| Formula | System | Method | Remark | ΔE$_B$(Ta 4f) relative to Ta_Hf (q = +1) [eV] |
|---|---|---|---|---|
| monoclinic hafnium dioxide | N$_\text{O}$–Ta$_\text{Hf}$ center, charge 0, on the O site with 4 Hf at 2.14 to 2.25 Å, atom: Ta with 1 N at 1.97 Å and 6 O at 1.98 to 2.23 Å, part of the defect | HSE06 ΔSCF on r2SCAN geometries | such values missed their lab check, which had only other elements; the frozen core may make Ta's shifts 10 to 20% too large | -0.94 |